DFT results

With r2SCAN+rVV10//rev-vdW-DF2, we obtain for CCC* → C2* + C* on Ru(10-15) (remark: not checked against measurements) a reaction energy for separately adsorbed reactants and products of -1.08 eV.

With transition-state theory on rev-vdW-DF2//r2SCAN+rVV10 (no better than guessing on published processes), we obtain for the initial uptake of HfCl4 after the inhibitor bis(dimethylamino)dimethylsilane (100 Pa; a full layer wherever it stays) on bare W(110) against amorphous Si3N4 having 4.3 NH2 and 4.3 NH sites per nm² (P_prec = 10 Pa) (remark: this method missed its lab check on sticking probabilities; first steps on ideal surfaces, not a film's selectivity; one patch of a glass that a learned potential made; the limits are for a further step that takes 1 s or no time; the slab has a lower form; this approach missed its lab check on selectivity; uptake on Si3N4 may be too high; uptake on W(110) is rough) a lower limit of the common logarithm of the W(110)-to-Si3N4 uptake-rate ratio at 150 °C of -8.0, a lower limit of the common logarithm of the W(110)-to-Si3N4 uptake-rate ratio at 250 °C of -9.9, a lower limit of the common logarithm of the W(110)-to-Si3N4 uptake-rate ratio at 350 °C of -11.2, an upper limit of log10 of the uptake rate on W(110) over that on Si3N4 at 150 °C of -4.8, an upper limit of log10 of the uptake rate on W(110) over that on Si3N4 at 250 °C of -4.7 and an upper limit of log10 of the uptake rate on W(110) over that on Si3N4 at 350 °C of -4.6.

Calculations on the gas-phase ligand exchange SiH3N(CH3)2 + AlH(CH3)2 → SiH4 + Al(N(CH3)2)(CH3)2 with ωB97M-V//ωB97X-D3(BJ) yield an Eckart tunneling coefficient of the highest-lying transition state at 100 °C of 1, an Eckart tunneling coefficient of the highest-lying transition state at 200 °C of 1, an Eckart tunneling coefficient of the highest-lying transition state at 300 °C of 1 and an Eckart tunneling coefficient of the highest-lying transition state at 400 °C of 1.

Calculations on an In atom (bonded to 5 O at 2.04 to 2.21 Å) in amorphous In-Ga-Zn oxide (In:Ga:Zn = 3:1:2) (defect-free, quenched sample 4) with r2SCAN with semicore states (remark: such values missed their lab check, which had only other elements; a learned potential made the glass) yield a QCC C_Q for In-115 of -209 MHz.